Calculated properties

1. the reaction Rh(C2H4)(Cp)* → Rh(Cp)* + C2H4* on Rh(100): harmonic transition-state theory on optB88-vdW//rev-vdW-DF2 (remark: the same calculation in rev-vdW-DF2 missed its lab check on barriers; a bond is so stretched that an adsorbate may be little more than its pieces; a pose with a barely broken bond is lower; the barrier may be far too high, as the path may not begin at the reactant's lowest pose) log10 of the forward rate coefficient in s⁻¹ at 200 °C 6.4, log10 of the forward rate coefficient in s⁻¹ at 300 °C 7.5, log10 of the forward rate coefficient in s⁻¹ at 400 °C 8.3
2. elementary step CH₃CH(CH₃)OH* → CH₃CH(CH₂)OH* + H* on F-covered Ru(0001) with 11.8 preadsorbed F atoms per nm², 1.02 nm² surface supercell: harmonic transition-state theory on rev-vdW-DF2 (remark: this method missed its lab check on clean surfaces' barriers; the barrier may be too high, as the path starts above the reactants' lowest state; may be too fast, as any rise to the separated fragments isn't counted) log10 of the forward rate coefficient in s⁻¹ at 200 °C -1.7, log10 of the forward rate coefficient in s⁻¹ at 300 °C 0.7, log10 of the forward rate coefficient in s⁻¹ at 400 °C 2.4
3. cyclo[C(CH₃)(SiCl₃)CHCHCHCH]* dissociating to (MeCp)* + SiCl₃* on the silicon-terminated ZrSi₂(021) surface (axes c < a < b): harmonic transition-state theory on RPBE//rev-vdW-DF2 (remark: further bonds break past the saddle; the reactant is unbound in this method, so this means little) log10 of the forward rate coefficient in s⁻¹ at 200 °C 2.3, log10 of the forward rate coefficient in s⁻¹ at 300 °C 4.5, log10 of the forward rate coefficient in s⁻¹ at 400 °C 6.0
4. the reaction Mo(CH2CHCH2)Cp(CO)2* → Mo(CH2CHCH2)Cp(CO)* + CO* on Mo(110) precovered with 11.4 O per nm², 1.75 nm² cell: harmonic transition-state theory on r²SCAN+rVV10//rev-vdW-DF2 (remark: the same calculation in rev-vdW-DF2 missed its lab check on clean surfaces' barriers; the layer rearranges into a higher form than its reference, and a lower one may exist; the layer has a lower arrangement that the search missed; only an estimate, as no saddle converged; may be too fast, as any rise to the separated fragments isn't counted) log10 of the forward rate coefficient in s⁻¹ at 200 °C -0.3, log10 of the forward rate coefficient in s⁻¹ at 300 °C 1.8, log10 of the forward rate coefficient in s⁻¹ at 400 °C 3.3
5. H-transfer step from adsorbed CH₂OH to the Ir(100) surface, CH₂OH* → CHOH* + H*: harmonic transition-state theory on r²SCAN+rVV10//rev-vdW-DF2 (remark: the same calculation in rev-vdW-DF2 missed its lab check on barriers; the saddle is mainly another motion than the bond's breaking) log10 of the forward rate coefficient in s⁻¹ at 200 °C 9.8, log10 of the forward rate coefficient in s⁻¹ at 300 °C 10.4, log10 of the forward rate coefficient in s⁻¹ at 400 °C 10.9, log10 of the reverse reaction rate per site in s⁻¹ at unit coverages and 300 °C 3.4
6. reaction Co(iPr-dad)2* → Co(iPr-dad)* + iPr-dad* on Co/Si-terminated CoSi(100) precovered with 3.8 I per nm², 1.56 nm² cell, iPr-dad: 1,4-diisopropyl-1,4-diazabutadiene: harmonic transition-state theory on rev-vdW-DF2 (remark: this method missed its lab check on clean surfaces' barriers; the barrier may be too high, as the path starts above the reactants' lowest state; the search may have missed a lower arrangement of the layer; a lower path may have been missed; DFT didn't follow the whole path; may be too fast, as any rise to the separated fragments isn't counted) log10 of the forward rate coefficient in s⁻¹ at 200 °C -1.9, log10 of the forward rate coefficient in s⁻¹ at 300 °C 0.7, log10 of the forward rate coefficient in s⁻¹ at 400 °C 2.5
7. scission of surface-bound CH₃NC(CH₃)NCH into surface-bound CH₃CNCH and CH₃N on the Co/Si termination of CoSi₂(110): harmonic transition-state theory on r²SCAN+rVV10//rev-vdW-DF2 (remark: the same calculation in rev-vdW-DF2 missed its lab check on barriers) log10 of the forward rate coefficient in s⁻¹ at 200 °C 4.9, log10 of the forward rate coefficient in s⁻¹ at 300 °C 6.3, log10 of the forward rate coefficient in s⁻¹ at 400 °C 7.3, log10 of the reverse reaction rate per site in s⁻¹ at unit coverages and 300 °C 1.1
8. elementary step BN(C(CH₃)(NCH₃))(CH₃)* → B* + Me-amd* over Co(0001), Me-amd: N,N'-dimethylacetamidinate: harmonic transition-state theory on rev-vdW-DF2 (remark: this method missed its lab check on barriers) log10 of the forward rate coefficient in s⁻¹ at 200 °C -3.5, log10 of the forward rate coefficient in s⁻¹ at 300 °C -0.7, log10 of the forward rate coefficient in s⁻¹ at 400 °C 1.2, log10 of the reverse reaction rate per site in s⁻¹ at unit coverages and 300 °C 9.5
9. the reaction SiCl2* → SiCl* + Cl* on Si-terminated Mo3Si(110) precovered with 4.4 Cl per nm², 1.35 nm² cell: harmonic transition-state theory on rev-vdW-DF2 (remark: this method missed its lab check on clean surfaces' barriers) log10 of the forward rate coefficient in s⁻¹ at 200 °C 7.9, log10 of the forward rate coefficient in s⁻¹ at 300 °C 8.8, log10 of the forward rate coefficient in s⁻¹ at 400 °C 9.4, log10 of the reverse reaction rate per site in s⁻¹ at unit coverages and 300 °C 7.7
10. reaction Hf(N(CH3)2)3(Cp)* → Hf(cyclo[CCHCHCHCH])(N(CH3)2)3* + H* on Hf/N-terminated HfN(100): harmonic transition-state theory on rev-vdW-DF2 (remark: this method missed its lab check on barriers) log10 of the forward rate coefficient in s⁻¹ at 200 °C 6.7, log10 of the forward rate coefficient in s⁻¹ at 300 °C 7.8, log10 of the forward rate coefficient in s⁻¹ at 400 °C 8.6, log10 of the probability of reaction per surface impingement from the gas at 300 °C 0.0
11. Ni(CH₂CHCH₂)₂* → Ni(CH₂CHCH₂)(CH₂CHCH)* + H* on the Ni-terminated δ-Ni₂Si(100) surface (b < a < c setting) with 4.8 I/nm² preadsorbed, 1.05 nm² surface supercell: harmonic transition-state theory on optB88-vdW//rev-vdW-DF2 (remark: the same calculation in rev-vdW-DF2 missed its lab check on clean surfaces' barriers; close to its periodic image, so may depend on the cell's size; may be too fast, as any rise to the separated fragments isn't counted) log10 of the forward rate coefficient in s⁻¹ at 200 °C 2.2, log10 of the forward rate coefficient in s⁻¹ at 300 °C 3.9, log10 of the forward rate coefficient in s⁻¹ at 400 °C 5.2
12. HN(CH₃)₂* → N(CH₃)₂* + H* step on a η2-CuAl(001) slab with Al/Cu termination, Miller indices referred to axes b < c < a: harmonic transition-state theory on RPBE//rev-vdW-DF2 log10 of the forward rate coefficient in s⁻¹ at 200 °C 3.9, log10 of the forward rate coefficient in s⁻¹ at 300 °C 5.6, log10 of the forward rate coefficient in s⁻¹ at 400 °C 6.7, log10 of the reverse reaction rate per site in s⁻¹ at unit coverages and 300 °C 5.5, log10 of the probability of reaction per surface impingement from the gas at 300 °C -6.2
13. Al(C₂H₅)Cl₂* → Al(C₂H₅)Cl* + Cl* on Al/Ru-terminated RuAl(110): harmonic transition-state theory on r²SCAN+rVV10//rev-vdW-DF2 (remark: the same calculation in rev-vdW-DF2 missed its lab check on barriers; the saddle is mainly another motion than the bond's breaking; the slab's lower magnetic state isn't used) log10 of the forward rate coefficient in s⁻¹ at 200 °C 10.3, log10 of the forward rate coefficient in s⁻¹ at 300 °C 10.8, log10 of the forward rate coefficient in s⁻¹ at 400 °C 11.2, log10 of the reverse reaction rate per site in s⁻¹ at unit coverages and 300 °C 11.8, log10 of the probability of reaction per surface impingement from the gas at 300 °C 0.0
14. the reaction Al(N(CH3)2)3* → Al(N(CH3)2)2* + N(CH3)2* on Al/Sc-terminated Al3Sc(111) precovered with 2.0 (MeCp) per nm², 2.03 nm² cell: harmonic transition-state theory on optB88-vdW//rev-vdW-DF2 (remark: the same calculation in rev-vdW-DF2 missed its lab check on clean surfaces' barriers; the surface itself rearranges; may be too fast, as any rise to the separated fragments isn't counted) log10 of the forward rate coefficient in s⁻¹ at 200 °C 7.3, log10 of the forward rate coefficient in s⁻¹ at 300 °C 8.2, log10 of the forward rate coefficient in s⁻¹ at 400 °C 8.9, log10(reaction probability per collision from the gas) at 300 °C, site blocking by the layer ignored 0.0
15. cleavage of AlCl₃F* into AlCl₂F* + Cl* on a D0₂₃ ZrAl₃(110) slab terminated by Al: harmonic transition-state theory on rev-vdW-DF2 (remark: this method missed its lab check on barriers; no saddle, as the path falls straight to the products) log10 of the forward rate coefficient in s⁻¹ at 200 °C 13.0, log10 of the forward rate coefficient in s⁻¹ at 300 °C 13.1, log10 of the forward rate coefficient in s⁻¹ at 400 °C 13.1, log10 of the reverse reaction rate per site in s⁻¹ at unit coverages and 300 °C 8.5
16. the reaction Ni(acac)2* → Ni(CH3C(O)CHC(CH2)O)(acac)* + H* on Ni/Si-terminated NiSi(010) (axes b < a < c), acac: acetylacetonate: harmonic transition-state theory on optB88-vdW//rev-vdW-DF2 (remark: the same calculation in rev-vdW-DF2 missed its lab check on barriers; the barrier may be far too high, as the path may not begin at the reactant's lowest pose) log10 of the forward rate coefficient in s⁻¹ at 200 °C 4.0, log10 of the forward rate coefficient in s⁻¹ at 300 °C 5.7, log10 of the forward rate coefficient in s⁻¹ at 400 °C 6.9, log10 of the reverse reaction rate per site in s⁻¹ at unit coverages and 300 °C -0.1, log10 of the probability of reaction per surface impingement from the gas at 300 °C 0.0
17. elementary step CH₃CHCH₂N(CH₃)CH₃* → CH₃N(CH₃)CH₂CHCH₂* + H* on the Al/Cu-terminated θ-CuAl₂(101) surface: harmonic transition-state theory on RPBE//rev-vdW-DF2 log10 of the forward rate coefficient in s⁻¹ at 200 °C -0.8, log10 of the forward rate coefficient in s⁻¹ at 300 °C 1.6, log10 of the forward rate coefficient in s⁻¹ at 400 °C 3.3, log10 of the reverse reaction rate per site in s⁻¹ at unit coverages and 300 °C 3.5
18. reaction Al(CH₃CH(CH₂)CH₃)* + H* → Al* + CH₃CH(CH₃)CH₃* on Al-terminated Ni₂Al₃(10-11): harmonic transition-state theory on RPBE//rev-vdW-DF2 common logarithm of the rate constant of the forward reaction in s⁻¹ per site, at 200 °C and unit coverages -6.7, common logarithm of the rate constant of the forward reaction in s⁻¹ per site, at 300 °C and unit coverages -3.2, common logarithm of the rate constant of the forward reaction in s⁻¹ per site, at 400 °C and unit coverages -0.8, log10 of the reverse reaction rate per site in s⁻¹ at unit coverages and 300 °C -2.5
19. SiF₄* → SiF₃* + F* on Ru/Si-terminated RuSi(110) (CsCl-type) with 3.1 Cl per nm² already adsorbed, 0.97 nm² surface supercell: harmonic transition-state theory on optB88-vdW//rev-vdW-DF2 (remark: the same calculation in rev-vdW-DF2 missed its lab check on clean surfaces' barriers; DFT didn't follow the whole path) log10 of the forward rate coefficient in s⁻¹ at 200 °C 2.9, log10 of the forward rate coefficient in s⁻¹ at 300 °C 4.4, log10 of the forward rate coefficient in s⁻¹ at 400 °C 5.6, log10 of the reverse reaction rate per site in s⁻¹ at unit coverages and 300 °C 0.9, log10(reaction probability per collision from the gas) at 300 °C, site blocking by the layer ignored -7.6
20. reaction cyclo[CH2CH2CH2CHCHCH]* → chd* + H* on Si/Ti-terminated Ti5Si3(0001), chd: 1,3-cyclohexadiene: harmonic transition-state theory on rev-vdW-DF2 (remark: this method missed its lab check on barriers; the program warned about an electronic state) log10 of the forward rate coefficient in s⁻¹ at 200 °C 7.8, log10 of the forward rate coefficient in s⁻¹ at 300 °C 8.6, log10 of the forward rate coefficient in s⁻¹ at 400 °C 9.2, log10 of the reverse reaction rate per site in s⁻¹ at unit coverages and 300 °C -1.5